DFT results

PbS2 in Fm-3m by TM -> electronic density of states near the Fermi level (within about 0.2 eV) 1.506 states/eV per atom, mean magnitude of the group velocity on the Fermi surface 3.172 10⁵ m/s
orthorhombic P₂S₂Se in Immm, #71 by revTPSS -> electronic density of states near the Fermi level (within about 0.2 eV) 0.268 states/eV per atom